Computed values

Task: estimate the revPBE0 result for stannite Cu2CdSnTe4 (+1.6% strain applied along the [001] axis).
Answer: calculated lowest direct band-gap energy E_dir 1.347 eV, E_strain 0.866 meV atom⁻¹ and axial stress under uniaxial loading (tensile positive) 0.566 GPa

Q: What does GGA-PBEsol give for the lutetium indium gallium nitride LuIn2GaN4 [#156]?
A: The calculated lowest direct band-gap energy E_dir is 0.713 eV.

Q: What does HSE give for the potassium indium gallium oxide K3In2GaO6 [#12]?
A: The calculated lowest direct band-gap energy E_dir is 4.149 eV.

Q: What does evGW0@PBEsol give for hafnium disulfide (HfS2) [#166] (+0.5% strain applied along the [0001] axis)?
A: The calculated lowest direct band-gap energy E_dir is 3.296 eV.

Q: What does HSE give for the cesium indium bromide CsIn4Br5 [#87]?
A: The calculated lowest direct band-gap energy E_dir is 2.691 eV.

Q: What does r²SCAN+D3(BJ) give for Na2InSbI6 [#146]?
A: The calculated lowest direct band-gap energy E_dir is 1.319 eV.

Task: estimate the CAM-B3LYP result for Al2PSb [R3m] (-3% biaxial strain in the (10-10) plane).
Answer: calculated lowest direct band-gap energy E_dir 3.489 eV

Task: estimate the HSE result for alpha-potassium borohydride [#216].
Answer: calculated lowest direct band-gap energy E_dir 7.750 eV